First-principles data

Compound; Space group; Case; Method; Cell volume per atom [Å³ per atom]
CaCdZn; Ima2; biaxial ε_∥ = +1.5%, (001) plane; PET-OMAD-S (machine-learned potential); 23
Ag2CuSn; Pmm2; -; MACE-MPA-0 (machine-learned potential); 18